Simulation summary

At the PET-MAD-S 1.6 (machine-learned potential) level, Ba6ZrSnO2 (P4/mmm) (+1% uniaxial strain along [001]) shows an elastic strain energy of 0.390 meV/atom and a stress along the uniaxial loading direction (positive for tension) of 0.378 GPa. According to MACE-MPA-0 (machine-learned potential), ZrGeSi4N8 (Pm) (-1.2% biaxial strain in the (001) plane) has an elastic strain energy of 3.188 meV/atom and a mean in-plane normal stress in the tension-positive convention of -3.644 GPa. At the non-SCC DFTB+LJ (tight binding) level, a 2D form of moly disulfide (+2% biaxial strain in its plane) shows an elastic strain energy of 16.36 meV/atom and a mean in-plane 2D stress (positive = tensile) of 4.094 N/m. At the PET-OMAD-S (machine-learned potential) level, a 2D form of tantalum disulphide (-2.4% biaxial strain in its plane) shows an elastic strain energy of 16.06 meV/atom and a mean in-plane 2D stress (positive = tensile) of -3.530 N/m. According to GGA-PBEsol, CdZnSSe (R3m) (+1% biaxial strain in the (0001) plane) has an elastic strain energy of 1.453 meV/atom and a mean in-plane normal stress in the tension-positive convention of 0.985 GPa. At the PET-OMAD-S (machine-learned potential) level, InGa2Al3N6 (Cm) (-0.5% uniaxial strain along [001]) shows an elastic strain energy of 0.277 meV/atom and a stress along the uniaxial loading direction (positive for tension) of -1.505 GPa. According to MACE-MPA-0+D3(BJ) (machine-learned potential), Ba2MnMoO6 (Fm-3m) (+3% biaxial strain in the (001) plane) has an elastic strain energy of 12.82 meV/atom and a mean in-plane normal stress in the tension-positive convention of 4.765 GPa. At the PET-OMat-S (machine-learned potential) level, MnFePtNi (Pmmm) (+1.5% uniaxial strain along [100]) shows an elastic strain energy of 0.917 meV/atom and a stress along the uniaxial loading direction (positive for tension) of 1.478 GPa. According to PET-MAD-S 1.6 (machine-learned potential), WMo2C3 (P-6m2) (+1% uniaxial strain along [1-100]) has an elastic strain energy of 1.492 meV/atom and a stress along the uniaxial loading direction (positive for tension) of 4.637 GPa. At the PET-OMat-S (machine-learned potential) level, ordered BaZr0.5Ti0.5O3 (P4/mmm) (-2.4% biaxial strain in the (100) plane) shows an elastic strain energy of 17.04 meV/atom and a mean in-plane normal stress in the tension-positive convention of -8.383 GPa. At the GGA-PBEsol level, ZrSiS (P4/nmm) (+1.6% biaxial strain in the (110) plane, other dimensions held) shows an elastic strain energy of 8.399 meV/atom and a mean in-plane normal stress in the tension-positive convention of 5.176 GPa. At the EAM (force field) level, NiCu2Al (Cmmm) (-1.5% biaxial strain in the (010) plane) (remark: doubtful: it relaxed to a cell whose proportions differ from the given one's by over 8%) shows an elastic strain energy of 1.233 meV/atom and a mean in-plane normal stress in the tension-positive convention of -1.122 GPa. At the RPBE level, zinc-blende ZnSe (+1% uniaxial strain along [111]) shows an elastic strain energy of 0.604 meV/atom and a stress along the uniaxial loading direction (positive for tension) of 0.822 GPa. At the PET-OMAD-S (machine-learned potential) level, 2H-SiC (P63mc) (-2% biaxial strain in the (0001) plane) shows an elastic strain energy of 15.62 meV/atom and a mean in-plane normal stress in the tension-positive convention of -12.43 GPa. At the LDA level, wurtzite indium monoarsenide (+1.5% shear strain between [1-100] and [11-20]) shows an elastic strain energy of 0.455 meV/atom and a shear stress σs of 0.384 GPa. According to MACE-MPA-0 (machine-learned potential), AgCuAl (Imm2) (+2% uniaxial strain along [001]) has an elastic strain energy of 0.603 meV/atom and a stress along the uniaxial loading direction (positive for tension) of 0.631 GPa.